Simulation summary

Q: What does DFT (r2SCAN) give for NiAs-type PbNi?
A: The cell volume per atom is 18.7 A^3/atom.

Q: What does DFT (r2SCAN) give for a nitrogen interstitial in InTi<sub>2</sub>N MAX phase?
A: The E<sub>b</sub> of one added N atom is 0.11 eV, the lattice volume expansion due to a single nitrogen interstitial is 13.2 Å3 and the total magnetic moment of the cell with one extra N atom relative to the pristine cell is 0.25 Bohr magnetons.

Q: What does r2SCAN+rVV10 give for Mo<sub>7</sub>RuSe<sub>16</sub> (#1) (spin-unpolarized)?
A: The volumetric mass density is 6.82 g/cm^3 and the cohesive energy (E<sub>coh</sub>) is 4.49 eV atom⁻¹.

Task: estimate the DFT (r2SCAN) result for In<sub>2</sub>ZnGeN<sub>4</sub> (#121).
Answer: splitting between the lowest and next conduction bands at the conduction band minimum 3.00 eV, minimum splitting between the top two valence bands near the VBM 0.00 eV, effective hole mass m<sub>h</sub>* along the direction of smallest mass 0.94 m0, m<sub>h</sub>* along the heaviest direction 1.07 m0, energy separation between the VBM and the opposite-spin valence band edge 0.00 eV and energy separation between the highest and second-highest valence bands at the VBM k-point 0.00 eV

Task: estimate the DFT (r2SCAN) result for GaInBa<sub>2</sub>O<sub>5</sub> (#74).
Answer: volumetric mass density 6.33 g/cm^3, energy relative to the most stable decomposition products -27 meV per atom and cohesive energy (E<sub>coh</sub>) 5.09 eV atom⁻¹

Task: estimate the DFT (r2SCAN) result for Rh<sub>5</sub>Sc<sub>2</sub>Te (#55).
Answer: cell volume per atom 15.6 A^3/atom

Q: What does r2SCANh give for ordered Ag<sub>2</sub>Ga<sub>0.875</sub>Al<sub>0.125</sub>BS<sub>4</sub> (#82)?
A: The cell volume per atom is 18.7 A^3/atom.

Q: What does DFT (r2SCAN) give for Al<sub>2</sub>InKTe<sub>4</sub> (#97)?
A: The net magnetic moment μ is 0.00 Bohr magnetons per atom.

Task: estimate the DFT (r2SCAN) result for Ca2YO3 (Immm).
Answer: volumetric mass density 4.39 g/cm^3, energy relative to the most stable decomposition products 97 meV per atom, cohesive energy (E<sub>coh</sub>) 5.93 eV atom⁻¹ and total DOS at the Fermi energy 0.23 per eV per atom

Q: What does DFT (r2SCAN) give for LiYZn17 (R3m)?
A: The cell volume per atom is 15.3 A^3/atom.

Task: estimate the DFT (r2SCAN) result for In<sub>2</sub>Ca<sub>4</sub>N (#141).
Answer: formation energy -0.80 eV atom⁻¹

Task: estimate the HSE06, on the structure from r2SCAN, of the electrons alone, at long wavelengths result for Zr<sub>15</sub>MnO<sub>32</sub> (#1).
Answer: optical index n 2.229 and birefringence 0.066

Task: estimate the r2SCAN+rVV10 result for Ga<sub>2</sub>BaO<sub>4</sub> (#182).
Answer: net magnetic moment μ 0.00 Bohr magnetons per atom

Q: What does r2SCAN (on a learned potential's structures, which DFT didn't relax again where its forces were small, with any size correction from that potential's own relaxations) give for orthorhombic Ba<sub>2</sub>SiO<sub>4</sub>?
A: The E<sub>m</sub> (Cu_i, lowest-barrier path) is 0.845 eV.

Task: estimate the DFT (r2SCAN) result for GaCu<sub>4</sub>Pu (#65).
Answer: cell volume per atom 15.3 A^3/atom

Task: estimate the DFT (r2SCAN) result for Ti3Nb2C4 (C2/m).
Answer: shear modulus μ 149 GPa and E-modulus 365 GPa

Q: What does DFT (r2SCAN) give for Pd<sub>6</sub>Ca<sub>2</sub>Sb (#166)?
A: The cell volume per atom is 19.1 A^3/atom.

Task: estimate the r2SCAN+rVV10 result for a (0 1 0) slab of SnTlBr<sub>2</sub>F (#44).
Answer: E<sub>vac</sub> − E<sub>CBM</sub> (semilocal DFT) 3.47 eV and ionisation potential from a semi-local functional 6.66 eV

Q: What does DFT (PBEsol) give for ordered Sn<sub>0.25</sub>Ge<sub>0.5</sub>Si<sub>0.25</sub> (#122)?
A: The computed direct band gap is 0.40 eV.

Task: estimate the DFT (r2SCAN) result for a (1 1 1) slab of Fe<sub>4</sub>ZrY (#216).
Answer: ΔE_O* (r2SCAN) -2.84 eV, ΔE_C* (r2SCAN) 1.21 eV and r²SCAN adsorption energy difference ΔE_C* − ΔE_O* 4.049 eV

Task: estimate the DFT (r2SCAN) result for NbTi<sub>5</sub>O<sub>12</sub> (#12).
Answer: elongation of the equilibrium crystal shape 1.77, flatness of the crystal's equilibrium form 1.142, area fraction of the dominant facet family in the Wulff shape 42 %, weighted surface energy of the Wulff shape 0.80 J/m², 5 nm particle formation energy -3.150 eV atom⁻¹ and degree of sphericity of the equilibrium crystal habit 0.81

Task: estimate the DFT (r2SCAN) result for Bi<sub>2</sub>Mn<sub>2</sub>Ba<sub>2</sub>O (#194).
Answer: highest magnetic moment on any atom 3.68 Bohr magnetons, spontaneous magnetization 0.00 T and magnetic energy difference ΔE = E<sub>other</sub> − E<sub>FM</sub> (lowest-energy other order) -91 meV per magnetic atom

Q: What does r2SCAN+rVV10 give for HfLaSbO<sub>6</sub> (#149)?
A: The shear modulus μ is 58 GPa and the E-modulus is 153 GPa.

Q: What does DFT (r2SCAN) give for a (20-21) slab of ZnMgY (#189)?
A: The surface formation energy is 1.19 J/m².